| compound | space group | method | result |
|---|---|---|---|
| orthorhombic Zr6MoIr5 intermetallic | #65 | DFT-r2SCAN | average partial charge on zirconium by Bader partitioning 1.64 e; average partial charge on molybdenum by Bader partitioning -0.75 e; average partial charge on iridium by Bader partitioning -1.82 e |
| triclinic calcium zinc titanium oxide (CaZn2Ti8O19) | #1 | DFT-r2SCAN | average partial charge on calcium by Bader partitioning 1.66 e; average partial charge on zinc by Bader partitioning 1.39 e; average partial charge on titanium by Bader partitioning 2.35 e; average partial charge on oxygen by Bader partitioning -1.22 e |
| RbNiVS3 | P21/m | DFT-r2SCAN | average partial charge on rubidium by Bader partitioning 0.82 e; average partial charge on nickel by Bader partitioning 0.50 e; average partial charge on vanadium by Bader partitioning 1.57 e; average partial charge on sulfur by Bader partitioning -0.96 e |
| orthorhombic dicobalt silicide (Co2Si) | #57 | DFT-r2SCAN | average partial charge on cobalt by Bader partitioning -0.15 e; average partial charge on silicon by Bader partitioning 0.30 e |
| iridium (Ir) | - | DFT-r2SCAN | average partial charge on iridium by Bader partitioning 0.00 e |
| tetragonal ordered Hf0.5Ti0.5NiCuGa | #115 | DFT-r2SCAN | average partial charge on hafnium by Bader partitioning 1.54 e; average partial charge on titanium by Bader partitioning 1.37 e; average partial charge on nickel by Bader partitioning -0.83 e; average partial charge on copper by Bader partitioning -0.51 e; average partial charge on gallium by Bader partitioning -0.12 e |
| monoclinic rubidium potassium neptunium chloride (Rb2KNpCl6) | #14 | r2SCAN+U | average partial charge on rubidium by Bader partitioning 0.88 e; average partial charge on potassium by Bader partitioning 0.86 e; average partial charge on neptunium by Bader partitioning 2.11 e; average partial charge on chlorine by Bader partitioning -0.79 e |
| monoclinic C3H9AlCl3P | #11 | r2SCAN+rVV10 | average partial charge on aluminum by Bader partitioning 2.40 e; average partial charge on carbon by Bader partitioning -0.72 e; average partial charge on phosphorus by Bader partitioning 1.53 e; average partial charge on hydrogen by Bader partitioning 0.08 e; average partial charge on chlorine by Bader partitioning -0.83 e |
| C15H13Cl2N3O5 | Cc | r2SCAN+rVV10 | average partial charge on carbon by Bader partitioning 0.40 e; average partial charge on hydrogen by Bader partitioning 0.09 e; average partial charge on oxygen by Bader partitioning -0.92 e; average partial charge on nitrogen by Bader partitioning -0.70 e; average partial charge on chlorine by Bader partitioning -0.24 e |
| tetragonal BaZrSeS2 | #123 | r2SCAN+rVV10 | average partial charge on barium by Bader partitioning 1.57 e; average partial charge on zirconium by Bader partitioning 2.16 e; average partial charge on selenium by Bader partitioning -1.22 e; average partial charge on sulfur by Bader partitioning -1.26 e |
| ZnIn2Se3S | P1 | r2SCAN+rVV10 | average partial charge on zinc by Bader partitioning 0.84 e; average partial charge on indium by Bader partitioning 1.17 e; average partial charge on selenium by Bader partitioning -0.76 e; average partial charge on sulfur by Bader partitioning -0.91 e |
| rhombohedral Zr3Pd4 intermetallic | #148 | DFT-r2SCAN | average partial charge on zirconium by Bader partitioning 1.70 e; average partial charge on palladium by Bader partitioning -1.27 e |
| Sc6Co2Cu | Immm | DFT-r2SCAN | average partial charge on scandium by Bader partitioning 1.16 e; average partial charge on cobalt by Bader partitioning -2.32 e; average partial charge on copper by Bader partitioning -2.33 e |
| monoclinic lanthanum rhodium nitride (La6Rh2N) | #14 | DFT-r2SCAN | average partial charge on lanthanum by Bader partitioning 1.01 e; average partial charge on rhodium by Bader partitioning -2.05 e; average partial charge on nitrogen by Bader partitioning -1.79 e |
| LaCuGeN | P4/nmm | DFT-r2SCAN | average partial charge on lanthanum by Bader partitioning 1.77 e; average partial charge on copper by Bader partitioning -0.11 e; average partial charge on germanium by Bader partitioning 0.05 e; average partial charge on nitrogen by Bader partitioning -1.71 e |
| tetragonal copper zinc nickel fluoride (CuZnNiF6) | #102 | r2SCAN+U | average partial charge on copper by Bader partitioning 1.47 e; average partial charge on zinc by Bader partitioning 1.54 e; average partial charge on nickel by Bader partitioning 1.51 e; average partial charge on fluorine by Bader partitioning -0.75 e |
| D022 titanium trialuminide | - | DFT-r2SCAN | average partial charge on titanium by Bader partitioning 0.91 e; average partial charge on aluminum by Bader partitioning -0.30 e |
| monoclinic Li4FeSi2O7 | #9 | r2SCAN+U | average partial charge on lithium by Bader partitioning 0.90 e; average partial charge on iron by Bader partitioning 1.41 e; average partial charge on silicon by Bader partitioning 3.30 e; average partial charge on oxygen by Bader partitioning -1.66 e |
| monoclinic ordered Rb0.75Li0.25TlBr2 | #12 | r2SCAN+rVV10 | average partial charge on rubidium by Bader partitioning 0.82 e; average partial charge on lithium by Bader partitioning 0.94 e; average partial charge on thallium by Bader partitioning 0.67 e; average partial charge on bromine by Bader partitioning -0.76 e |
| tetragonal cesium neodymium niobium oxide (CsNdNb2O7) | #123 | DFT-r2SCAN | average partial charge on cesium by Bader partitioning 0.90 e; average partial charge on neodymium by Bader partitioning 2.27 e; average partial charge on niobium by Bader partitioning 2.85 e; average partial charge on oxygen by Bader partitioning -1.27 e |
| cubic molybdenum zinc silicide (Mo6ZnSi) | #200 | DFT-r2SCAN | average partial charge on molybdenum by Bader partitioning 0.15 e; average partial charge on zinc by Bader partitioning -0.23 e; average partial charge on silicon by Bader partitioning -0.67 e |
| tetragonal Ac3PN5 | #140 | DFT-r2SCAN | average partial charge on actinium by Bader partitioning 2.07 e; average partial charge on phosphorus by Bader partitioning 3.48 e; average partial charge on nitrogen by Bader partitioning -1.94 e |
| triclinic C26H16N4O4 | #2 | r2SCAN+rVV10 | average partial charge on carbon by Bader partitioning 0.33 e; average partial charge on hydrogen by Bader partitioning 0.08 e; average partial charge on oxygen by Bader partitioning -1.21 e; average partial charge on nitrogen by Bader partitioning -1.28 e |
| triclinic C12H8N2O9P2VZn2 | #2 | r2SCAN+rVV10 | average partial charge on nitrogen by Bader partitioning -1.35 e; average partial charge on hydrogen by Bader partitioning 0.11 e; average partial charge on zinc by Bader partitioning 1.39 e; average partial charge on vanadium by Bader partitioning 2.10 e; average partial charge on carbon by Bader partitioning 0.17 e; average partial charge on phosphorus by Bader partitioning 3.87 e |
| tetragonal TiRhIrIn intermetallic | #119 | DFT-r2SCAN | average partial charge on titanium by Bader partitioning 1.56 e; average partial charge on rhodium by Bader partitioning -0.80 e; average partial charge on iridium by Bader partitioning -1.35 e; average partial charge on indium by Bader partitioning 0.60 e |
| tetragonal yttrium nickel zinc silicide (YNiZnSi2) | #119 | DFT-r2SCAN | average partial charge on yttrium by Bader partitioning 1.68 e; average partial charge on nickel by Bader partitioning -0.49 e; average partial charge on zinc by Bader partitioning 0.02 e; average partial charge on silicon by Bader partitioning -0.60 e |
| LaFeSb2 | Pmma | DFT-r2SCAN | average partial charge on lanthanum by Bader partitioning 1.50 e; average partial charge on iron by Bader partitioning 0.24 e; average partial charge on antimony by Bader partitioning -0.87 e |
| Y3CuAl2 | P4/mmm | DFT-r2SCAN | average partial charge on yttrium by Bader partitioning 1.41 e; average partial charge on copper by Bader partitioning -1.45 e; average partial charge on aluminum by Bader partitioning -1.40 e |
| monoclinic Sr3Mg2Bi4 intermetallic | #12 | r2SCAN+rVV10 | average partial charge on strontium by Bader partitioning 1.39 e; average partial charge on magnesium by Bader partitioning 1.46 e; average partial charge on bismuth by Bader partitioning -1.77 e |
| Co2AuSn4 | R-3m | DFT-r2SCAN | average partial charge on cobalt by Bader partitioning -0.43 e; average partial charge on gold by Bader partitioning -0.78 e; average partial charge on tin by Bader partitioning 0.41 e |
| TlFeBr4 | I41/amd | r2SCAN+U+rVV10 | average partial charge on thallium by Bader partitioning 0.74 e; average partial charge on iron by Bader partitioning 1.42 e; average partial charge on bromine by Bader partitioning -0.54 e |
| orthorhombic manganese silicon nitride (MnSiN2) | #33 | DFT-r2SCAN | average partial charge on manganese by Bader partitioning 1.31 e; average partial charge on silicon by Bader partitioning 3.17 e; average partial charge on nitrogen by Bader partitioning -2.24 e |